compound & space group & case & method & remark & result \\
\hline
[Ru(SO4)(OH)(H2O)4]- (solvent: water) & - & octahedral, singlet, ligand bound by 1 sulfuryl O; ligand, in any protonation state: sulfate & B3LYP-D4/C-PCM with no outer waters & - & Ru–O(sulfuryl) bond length 2.143 Å; ruthenium–hydroxide bond length 2.076 Å; minimum Ru–O(H2O) bond distance 2.148 Å; longest Ru–O(H2O) bond 2.215 Å \\
reactant complex of the gas-phase ligand exchange NbH3Cp2 + Zn(C2H5)2 → NbH2(C2H5)Cp2 + ZnH(C2H5) & - & total electron spin 0 & ωB97X-D3(BJ) & - & interatomic distance R(Nb-H) for the bond cleaved during the reaction 1.75 Å; MBO of the Nb–H bond that breaks in the reaction 0.73; interatomic distance R(Zn-C) for the bond cleaved during the reaction 2.00 Å; MBO of the Zn–C bond that breaks in the reaction 0.94; d(Nb–C) for the bond formed by the reaction 4.23 Å; Mayer bond order of the Nb–C bond formed in the reaction 0.00 \\
sapphire (Al2O3) & - & Cl–N complex (ClO–NO), charge +1, spin 1/2, about C1 symmetry, nucleus: O with 4 Al at 1.86 to 1.98 Å, 2.71 Å from the atom with the most spin & HSE06 & - & ¹⁷O HFC principal value A_ii (lowest in magnitude) -0.39 MHz; intermediate-magnitude principal value of the ¹⁷O hyperfine tensor -0.41 MHz; largest-magnitude principal value of the ¹⁷O hyperfine tensor -8.81 MHz; core-polarisation term of the isotropic ¹⁷O HFCC 1.98 MHz \\
orthorhombic Sb2Se3 & Pnma & Mo interstitial defect (Mo_i) & r2SCAN+rVV10 with HSE06 band edges & a lower state may be missing; less sure for a partly filled d or f shell & ε(2−/3+) − E_v 1.00 eV; E_c − ε(2−/3+) 0.42 eV \\
cubic BAs & - & substitutional Cd impurity at the B site (CdB) & r2SCAN with HSE06 band edges & not converged with the cell's size; such peaks were too low in GaN; this method missed its lab check on levels & luminescence peak if a centre of charge 0 captures an electron radiatively 1.06 eV \\
decomposition of Si2H6* to SiH3SiH2* + H* on Ni/Si-terminated NiSi(111) preloaded with 1.9 (Cp)/nm² & - & slab area 1.54 × 10⁻¹⁴ cm² per cell & harmonic transition-state theory on optB88-vdW//rev-vdW-DF2 & the same calculation in rev-vdW-DF2 missed its lab check on clean surfaces' barriers; getting through the layer probably has a higher barrier & log₁₀ of the forward rate constant k_f (s⁻¹) at 200 °C 9.6; log₁₀ of the forward rate constant k_f (s⁻¹) at 300 °C 9.8; log₁₀ of the forward rate constant k_f (s⁻¹) at 400 °C 10.0; log10 of the reverse rate coefficient in s⁻¹ per surface site at 300 °C, for unit coverages of the reacting species -0.8; decadic logarithm of the reactive sticking coefficient at 300 °C in the absence of blocking by the layer -0.5 \\
bare TiN(100) & - & Si atom (in I3Si; bonded to 3 I, and to Ti of the surface) of reacted SiI4 (split into I3Si (on Ti) and I (on Ti)), coverage 0.86 per nm² & PBEsol ΔSCF on r2SCAN+rVV10 geometries & not checked against measurements; other products may be lower & XPS chemical shift of Si 2p3/2 vs. Si bonded to 4 I in SiI4(g) (adsorbate-free surface work function added) -4.73 eV \\
surface reaction CO2(a) → CO(a) + O(a) on the Si termination of tetragonal MoSi2(112) in the presence of 12.1 preadsorbed O atoms per nm² & - & slab area 1.24 × 10⁻¹⁴ cm² per cell & r2SCAN+rVV10//rev-vdW-DF2 & the same calculation in rev-vdW-DF2 missed its lab check on clean surfaces' barriers; the surface itself rearranges; the layer rearranges into a higher form than its reference, and a lower one may exist; the layer has a lower arrangement that the search missed; the barrier may be too high, as the path starts above the reactants' lowest state; may include a further rebuilding of the surface & activation barrier relative to the adsorbed reactant 1.50 eV \\
fluorine interstitial (F_i) in the vicinity of the Si(001)–SiO2 interface (structural model 2) & - & 1.3 Å into Si from interface 1, 2 Si bonds at q = +1, 1 Si bonds at q = -1 & HSE06 & one site in one model & total spin magnetization in charge state +1 0.00 μB; d_min of the F atom (bond to Si, q = +1) 1.767 Å; IAO charge of the F atom, charge state +1 -0.46 e \\
an extra Sn atom in amorphous ZrB2 & - & relaxed from the largest voids, mean over sites & r2SCAN & this method missed its lab check; a learned potential made the glass; other atoms move most in some hops; single hops understate the barrier to diffusion & migration barrier of the lowest-energy single hop, relative to its starting site 3.24 eV; E_sol at the saddle point of the easiest hop, referenced to bulk Sn 5.17 eV \\
unsupported (111) nanosheet comprising 6 cationic layers of orthorhombic Pca21-ZrO2 & - & polar axis c, with 1 × (OH⁻ added on the positive face and H⁺ added on the negative face), doped with 1 Ti for Zr per 46 Å² cell, dopants in the middle layers & LDA on r2SCAN+rVV10 geometries & not checked against measurements; sensitive to the arrangement of H; its sign can depend on which middle layer the dopants took & change in E_vac(positive polar face) − E_vac(negative polar face) due to doping 0.00 eV \\
Rh(acac)2 + O → Rh(acac) + CH3C(O)2CHC(CH3)O, all adsorbed on Rh(100) & - & acac: acetylacetonate & rev-vdW-DF2 & this method missed its lab check; the barrier may be too low, as DFT didn't follow the whole path; DFT didn't follow the whole path & reaction barrier referenced to the separately adsorbed reactants 1.84 eV \\